Within r2SCAN+rVV10, O adsorbed on clean Cu(111), coverage 18.2 nm⁻² (0.66 nm² cell) (remark: a rebuilt layer, which a real surface needn't reach; r2SCAN+rVV10's magnetism here may be an artefact) is found to have an avg. Bader partial charge prior to modification, surface Cu binding 1 added O of 0.02 e, a Q_Bader (mean, after modification) of surface Cu bonded to 1 added O of 0.23 e, an initial mean bond distance to back-bonded Cu neighbors, intact bonds, for surface Cu that takes up 1 added O of 2.515 Å and a final mean length of surviving Cu–Cu back bonds at surface Cu coordinated by 1 added O of 2.541 Å. hydroxylated α-quartz SiO2(0001) with 9.7 geminal silanols per nm², after adsorption of 4.2 HF per nm² (1.44 nm² cell) was studied in r2SCAN+rVV10 (remark: a rebuilt layer, which a real surface needn't reach), where its avg. Bader partial charge prior to modification, surface Si binding 1 added F equals 3.35 e, its Q_Bader (mean, after modification) of surface Si bonded to 1 added F equals 3.36 e, its average initial length of the Si–O back bonds left unbroken by the modification, for surface Si atoms that bond to 1 added F equals 1.620 Å and its ⟨d(Si–O)⟩ of the intact back bonds after modification for surface Si bonded to 1 of the added F atoms equals 1.610 Å. initially bare monoclinic HfO2(-111), after adsorbing 0.8 HCl per nm² (1.31 nm² cell) was studied in r2SCAN+rVV10, where its avg. Bader partial charge prior to modification, surface Hf binding 1 added Cl equals 2.69 e, its Q_Bader (mean, after modification) of surface Hf bonded to 1 added Cl equals 2.69 e, its average initial length of the Hf–O back bonds left unbroken by the modification, for surface Hf atoms that bond to 1 added Cl equals 2.098 Å and its ⟨d(Hf–O)⟩ of the intact back bonds after modification for surface Hf bonded to 1 of the added Cl atoms equals 2.154 Å. I adsorbed on clean Ag(111), coverage 4.6 nm⁻² (0.86 nm² cell) was studied in r2SCAN+rVV10, where its avg. Bader partial charge prior to modification, surface Ag binding 1 added I equals -0.02 e, its Q_Bader (mean, after modification) of surface Ag bonded to 1 added I equals 0.09 e, its initial mean bond distance to back-bonded Ag neighbors, intact bonds, for surface Ag that takes up 1 added I equals 2.881 Å and its final mean length of surviving Ag–Ag back bonds at surface Ag coordinated by 1 added I equals 2.876 Å. Within r2SCAN+rVV10, the hydroxylated MgO(111) surface (13.1 bridging OH per nm²) after adsorption of 1.1 HF per nm² (0.92 nm² cell) (remark: a rebuilt layer, which a real surface needn't reach) is found to have an avg. Bader partial charge prior to modification, surface Mg binding 1 added F of 1.75 e, a Q_Bader (mean, after modification) of surface Mg bonded to 1 added F of 1.75 e, an average initial length of the Mg–O back bonds left unbroken by the modification, for surface Mg atoms that bond to 1 added F of 2.068 Å and a ⟨d(Mg–O)⟩ of the intact back bonds after modification for surface Mg bonded to 1 of the added F atoms of 2.051 Å. initially bare Ru(10-10), after adsorbing 26.2 O per nm² (0.92 nm² cell) was studied in r2SCAN+rVV10 (remark: a rebuilt layer, which a real surface needn't reach; r2SCAN+rVV10's magnetism here may be an artefact), where its mean net Bader charge before modification, lifted surface Ru atoms bonded to 5 added O atoms equals -0.04 e, its mean Bader charge of lifted surface Ru bonded to 5 O from the added atoms, after modification equals 1.72 e, its pre-modification mean bond distance of intact back bonds to Ru for lifted surface Ru coordinated by 5 added O equals 2.608 Å and its Ru–Ru distance following modification, averaged over the intact back bonds of a lifted surface Ru carrying 5 added O equals 3.105 Å. Within r2SCAN+rVV10, initially clean rutile TiO2(110) with 1.7 O atoms per nm² each replaced by 2 Br atoms (1.15 nm² cell) (remark: a rebuilt layer, which a real surface needn't reach; sensitive to the slab's thickness) is found to have an avg. Bader partial charge prior to modification, surface Ti binding 1 added Br of 2.33 e, a Q_Bader (mean, after modification) of surface Ti bonded to 1 added Br of 2.29 e, an average initial length of the Ti–O back bonds left unbroken by the modification, for surface Ti atoms that bond to 1 added Br of 1.991 Å and a ⟨d(Ti–O)⟩ of the intact back bonds after modification for surface Ti bonded to 1 of the added Br atoms of 1.953 Å. Within r2SCAN+rVV10, H-capped Si0.5Ge0.5(100)-(2×1) (one H per dimer atom) after uptake of 3.3 HF per nm² (1.23 nm² cell) (remark: a rebuilt layer, which a real surface needn't reach; one random arrangement of the alloy) is found to have an avg. Bader partial charge prior to modification, surface Ge binding 1 added H of 0.09 e, a Q_Bader (mean, after modification) of surface Ge bonded to 1 added H of 0.46 e, a mean length of the intact back bonds to Ge, Si before the modification (surface Ge bonded to 1 H of the added atoms) of 2.412 Å and a mean length of the intact back bonds to Ge, Si after the modification (surface Ge bonded to 1 H of the added atoms) of 2.387 Å. Within r2SCAN+rVV10, Br adsorbed on clean Mo(110), coverage 3.6 nm⁻² (0.84 nm² cell) is found to have an avg. Bader partial charge prior to modification, surface Mo binding 1 added Br of -0.07 e, a Q_Bader (mean, after modification) of surface Mo bonded to 1 added Br of 0.10 e, an initial mean bond distance to back-bonded Mo neighbors, intact bonds, for surface Mo that takes up 1 added Br of 2.695 Å and a final mean length of surviving Mo–Mo back bonds at surface Mo coordinated by 1 added Br of 2.709 Å. initially bare cubic TaN(100), after adsorbing 15.6 Cl per nm² (0.77 nm² cell) was studied in r2SCAN+rVV10 (remark: a rebuilt layer, which a real surface needn't reach; r2SCAN+rVV10's magnetism here may be an artefact; the slab may be too thin; the starting surface has a lower form), where its mean net Bader charge before modification, lifted surface Ta atoms bonded to 1 added Cl atoms equals 1.65 e, its mean Bader charge of lifted surface Ta bonded to 1 Cl from the added atoms, after modification equals 2.15 e, its average length on the unmodified surface of the back bonds to N that stay intact, for surface Ta later lifted and bonded to 1 added Cl equals 2.233 Å and its average length of the intact Ta–N back bonds after surface modification (lifted surface Ta bonded to 1 added Cl) equals 2.208 Å. Within r2SCAN+rVV10, initially bare wurtzite ZnO(10-10), after adsorbing 8.9 H per nm² (1.34 nm² cell) is found to have an avg. Bader partial charge prior to modification, surface Zn binding 1 added H of 1.24 e, a Q_Bader (mean, after modification) of surface Zn bonded to 1 added H of 1.05 e, an average initial length of the Zn–O back bonds left unbroken by the modification, for surface Zn atoms that bond to 1 added H of 1.888 Å and a ⟨d(Zn–O)⟩ of the intact back bonds after modification for surface Zn bonded to 1 of the added H atoms of 2.046 Å. Within r2SCAN+rVV10, Cl/β-Si3N4(10-10) (1.5 adatoms per nm² on the initially bare surface) (1.32 nm² cell) (remark: a rebuilt layer, which a real surface needn't reach) is found to have an avg. Bader partial charge prior to modification, surface Si binding 1 added Cl of 3.11 e, a Q_Bader (mean, after modification) of surface Si bonded to 1 added Cl of 3.19 e, an average initial length of the Si–N back bonds left unbroken by the modification, for surface Si atoms that bond to 1 added Cl of 1.666 Å and a ⟨d(Si–N)⟩ of the intact back bonds after modification for surface Si bonded to 1 of the added Cl atoms of 1.720 Å. Cl adsorbed on clean AlN(10-10), coverage 4.3 nm⁻² (0.93 nm² cell) was studied in r2SCAN+rVV10 (remark: a rebuilt layer, which a real surface needn't reach), where its avg. Bader partial charge prior to modification, surface Al binding 1 added Cl equals 2.46 e, its Q_Bader (mean, after modification) of surface Al bonded to 1 added Cl equals 2.49 e, its average initial length of the Al–N back bonds left unbroken by the modification, for surface Al atoms that bond to 1 added Cl equals 1.843 Å and its ⟨d(Al–N)⟩ of the intact back bonds after modification for surface Al bonded to 1 of the added Cl atoms equals 1.881 Å. Within r2SCAN+rVV10, the initially bare amorphous InGaZnO4 surface at an adsorbed HCl coverage of 6.0 nm⁻² (1.16 nm² cell) (remark: a rebuilt layer, which a real surface needn't reach; one patch of a glass that a learned potential made) is found to have an avg. Bader partial charge prior to modification, surface O binding 1 added H of -1.23 e, a Q_Bader (mean, after modification) of surface O bonded to 1 added H of -1.27 e, a mean length of the intact back bonds to Ga, In, Zn before the modification (surface O bonded to 1 H of the added atoms) of 1.914 Å and a mean length of the intact back bonds to Ga, In, Zn after the modification (surface O bonded to 1 H of the added atoms) of 2.001 Å. the initially bare GaN(10-10) surface at HCl coverage of 9.1 nm⁻² (0.99 nm² cell) was studied in r2SCAN+rVV10 (remark: a rebuilt layer, which a real surface needn't reach), where its avg. Bader partial charge prior to modification, surface Ga binding 1 added Cl equals 1.55 e, its Q_Bader (mean, after modification) of surface Ga bonded to 1 added Cl equals 1.68 e, its average initial length of the Ga–N back bonds left unbroken by the modification, for surface Ga atoms that bond to 1 added Cl equals 1.867 Å and its ⟨d(Ga–N)⟩ of the intact back bonds after modification for surface Ga bonded to 1 of the added Cl atoms equals 1.938 Å. Within r2SCAN+rVV10, Cl adsorbed on clean Ir(111), coverage 15.7 nm⁻² (0.76 nm² cell) (remark: a rebuilt layer, which a real surface needn't reach) is found to have an avg. Bader partial charge prior to modification, surface Ir binding 1 added Cl of -0.07 e, a Q_Bader (mean, after modification) of surface Ir bonded to 1 added Cl of 0.14 e, an initial mean bond distance to back-bonded Ir neighbors, intact bonds, for surface Ir that takes up 1 added Cl of 2.697 Å and a final mean length of surviving Ir–Ir back bonds at surface Ir coordinated by 1 added Cl of 2.688 Å. Within r2SCAN+rVV10, I adsorbed on clean Al(111), coverage 10.9 nm⁻² (0.83 nm² cell) (remark: a rebuilt layer, which a real surface needn't reach) is found to have an avg. Bader partial charge prior to modification, surface Al binding 1 added I of 0.01 e, a Q_Bader (mean, after modification) of surface Al bonded to 1 added I of 0.31 e, an initial mean bond distance to back-bonded Al neighbors, intact bonds, for surface Al that takes up 1 added I of 2.834 Å and a final mean length of surviving Al–Al back bonds at surface Al coordinated by 1 added I of 2.807 Å. Within r2SCAN+rVV10, structurally rearranged OH-functionalized amorphous Al2O3 that has adsorbed 7.2 HF molecules per square nanometer (1.11 nm² cell) (remark: a rebuilt layer, which a real surface needn't reach; one patch of a glass that a learned potential made) is found to have a mean net Bader charge before modification, lifted surface Al atoms bonded to 2 added F atoms of 2.59 e, a mean Bader charge of lifted surface Al bonded to 2 F from the added atoms, after modification of 2.60 e, an average length on the unmodified surface of the back bonds to O that stay intact, for surface Al later lifted and bonded to 2 added F of 1.934 Å and an average length of the intact Al–O back bonds after surface modification (lifted surface Al bonded to 2 added F) of 1.796 Å. Within r2SCAN+rVV10, initially bare bixbyite In2O3(111), after replacing 0.6 O per nm² by 2 Br each (1.78 nm² cell) is found to have an avg. Bader partial charge prior to modification, surface In binding 1 added Br of 1.91 e, a Q_Bader (mean, after modification) of surface In bonded to 1 added Br of 1.89 e, an average initial length of the In–O back bonds left unbroken by the modification, for surface In atoms that bond to 1 added Br of 2.183 Å and a ⟨d(In–O)⟩ of the intact back bonds after modification for surface In bonded to 1 of the added Br atoms of 2.166 Å. hydroxylated monoclinic ZrO2(-111) with a bridging OH coverage of 4.5 per nm², in which 1.5 OH per nm² have been replaced by F (1.33 nm² cell) was studied in r2SCAN+rVV10, where its avg. Bader partial charge prior to modification, surface Zr binding 1 added F equals 2.67 e, its Q_Bader (mean, after modification) of surface Zr bonded to 1 added F equals 2.69 e, its average initial length of the Zr–O back bonds left unbroken by the modification, for surface Zr atoms that bond to 1 added F equals 2.177 Å and its ⟨d(Zr–O)⟩ of the intact back bonds after modification for surface Zr bonded to 1 of the added F atoms equals 2.179 Å. TiN(111), with a full layer of O in the places of the next N, after adsorbing 6.5 Cl per nm² (0.93 nm² cell) was studied in r2SCAN+rVV10 (remark: a rebuilt layer, which a real surface needn't reach), where its mean net Bader charge before modification, lifted surface Ti atoms bonded to 1 added Cl atoms equals 2.09 e, its mean Bader charge of lifted surface Ti bonded to 1 Cl from the added atoms, after modification equals 2.21 e, its average length on the unmodified surface of the back bonds to O that stay intact, for surface Ti later lifted and bonded to 1 added Cl equals 1.957 Å and its average length of the intact Ti–O back bonds after surface modification (lifted surface Ti bonded to 1 added Cl) equals 1.838 Å. Within r2SCAN+rVV10, H adsorbed on clean InP(110), coverage 8.2 nm⁻² (1.47 nm² cell) is found to have an avg. Bader partial charge prior to modification, surface In binding 1 added H of 0.87 e, a Q_Bader (mean, after modification) of surface In bonded to 1 added H of 1.01 e, an average initial length of the In–P back bonds left unbroken by the modification, for surface In atoms that bond to 1 added H of 2.512 Å and a ⟨d(In–P)⟩ of the intact back bonds after modification for surface In bonded to 1 of the added H atoms of 2.563 Å. Within r2SCAN+rVV10, initially bare NiAl(110), after adsorbing 8.7 I per nm² (0.92 nm² cell) (remark: a rebuilt layer, which a real surface needn't reach) is found to have an avg. Bader partial charge prior to modification, surface Al binding 1 added I of 1.51 e, a Q_Bader (mean, after modification) of surface Al bonded to 1 added I of 1.79 e, an average initial length of the Al–Ni back bonds left unbroken by the modification, for surface Al atoms that bond to 1 added I of 2.508 Å and a ⟨d(Al–Ni)⟩ of the intact back bonds after modification for surface Al bonded to 1 of the added I atoms of 2.478 Å. Within r2SCAN+rVV10, Si(100)-(2×1), with one Cl on each dimer atom, after replacing 5.1 Cl per nm² by F (1.18 nm² cell) is found to have an avg. Bader partial charge prior to modification, surface Si binding 1 added F of 0.74 e, a Q_Bader (mean, after modification) of surface Si bonded to 1 added F of 0.90 e, an initial mean bond distance to back-bonded Si neighbors, intact bonds, for surface Si that takes up 1 added F of 2.377 Å and a final mean length of surviving Si–Si back bonds at surface Si coordinated by 1 added F of 2.378 Å. Within r2SCAN+rVV10, H adsorbed on clean Ni(111), coverage 14.4 nm⁻² (0.62 nm² cell) is found to have an avg. Bader partial charge prior to modification, surface Ni binding 2 added H of -0.04 e, a Q_Bader (mean, after modification) of surface Ni bonded to 2 added H of 0.15 e, an initial mean bond distance to back-bonded Ni neighbors, intact bonds, for surface Ni that takes up 2 added H of 2.445 Å and a final mean length of surviving Ni–Ni back bonds at surface Ni coordinated by 2 added H of 2.448 Å. Within r2SCAN+rVV10, 4H-SiC(0001), with one H on each top Si atom, after adsorbing 6.1 HCl per nm² (0.98 nm² cell) (remark: a rebuilt layer, which a real surface needn't reach; on the hexagonally stacked one of this polytype's two terraces) is found to have an avg. Bader partial charge prior to modification, surface C binding 1 added H of -2.89 e, a Q_Bader (mean, after modification) of surface C bonded to 1 added H of -2.20 e, an average initial length of the C–Si back bonds left unbroken by the modification, for surface C atoms that bond to 1 added H of 1.883 Å and a ⟨d(C–Si)⟩ of the intact back bonds after modification for surface C bonded to 1 of the added H atoms of 1.866 Å. Within r2SCAN+rVV10, HCl/hydroxylated β-Ga2O3(010) (HCl coverage 5.8 nm⁻², initial terminal OH 5.8 nm⁻², initial bridging OH 5.8 nm⁻²) (1.37 nm² cell) (remark: a rebuilt layer, which a real surface needn't reach) is found to have a mean net Bader charge before modification, lifted surface O atoms bonded to 1 added H atoms of -1.25 e and a mean Bader charge of lifted surface O bonded to 1 H from the added atoms, after modification of -1.22 e. hydroxylated bixbyite Y2O3(111), with 3.1 bridging OH per nm², after adsorbing 3.1 HF per nm² (1.94 nm² cell) was studied in r2SCAN+rVV10 (remark: a rebuilt layer, which a real surface needn't reach), where its avg. Bader partial charge prior to modification, surface O binding 1 added H equals -1.46 e, its Q_Bader (mean, after modification) of surface O bonded to 1 added H equals -1.36 e, its average initial length of the O–Y back bonds left unbroken by the modification, for surface O atoms that bond to 1 added H equals 2.221 Å and its ⟨d(O–Y)⟩ of the intact back bonds after modification for surface O bonded to 1 of the added H atoms equals 2.462 Å. Within r2SCAN+rVV10, the initially bare NiSi(010) surface (Pnma, shortest axis b) at an adsorbed Br coverage of 7.1 nm⁻² (1.13 nm² cell) (remark: a rebuilt layer, which a real surface needn't reach; the starting surface has a lower form) is found to have an avg. Bader partial charge prior to modification, surface Ni binding 1 added Br of -0.41 e, a Q_Bader (mean, after modification) of surface Ni bonded to 1 added Br of -0.27 e, an average initial length of the Ni–Si back bonds left unbroken by the modification, for surface Ni atoms that bond to 1 added Br of 2.285 Å and a ⟨d(Ni–Si)⟩ of the intact back bonds after modification for surface Ni bonded to 1 of the added Br atoms of 2.272 Å. initially bare CoSi2(111), ending in a Si-Co-Si trilayer, after adsorbing 3.6 H per nm² (1.10 nm² cell) was studied in r2SCAN+rVV10, where its avg. Bader partial charge prior to modification, surface Si binding 1 added H equals 0.41 e, its Q_Bader (mean, after modification) of surface Si bonded to 1 added H equals 0.77 e, its average initial length of the Si–Co back bonds left unbroken by the modification, for surface Si atoms that bond to 1 added H equals 2.264 Å and its ⟨d(Si–Co)⟩ of the intact back bonds after modification for surface Si bonded to 1 of the added H atoms equals 2.261 Å. a MoS2 nanosheet one layer thick, carrying 8.6 H adatoms per square nanometre (1.40 nm² cell) was studied in r2SCAN+rVV10 (remark: a rebuilt layer, which a real surface needn't reach), where its avg. Bader partial charge prior to modification, surface Mo binding 2 added H equals 1.33 e, its Q_Bader (mean, after modification) of surface Mo bonded to 2 added H equals 1.29 e, its average initial length of the Mo–S back bonds left unbroken by the modification, for surface Mo atoms that bond to 2 added H equals 2.403 Å and its ⟨d(Mo–S)⟩ of the intact back bonds after modification for surface Mo bonded to 2 of the added H atoms equals 2.453 Å.